Computed values

Within r²SCAN+rVV10, the Ra6AgS5(01-13) surface in P-3m1 is found to have a work function of 2.05 eV.

the Li12Al13O26(02-21) surface in R-3 was studied in r2SCAN, where its work function equals 6.62 eV.

Within r2SCAN, the Zr2CN(10-12) surface in P63/mmc is found to have a work function of 3.40 eV.

Within r2SCAN, the K3Pd8Hg(0001) surface in P63/mmc is found to have a work function of 2.54 eV.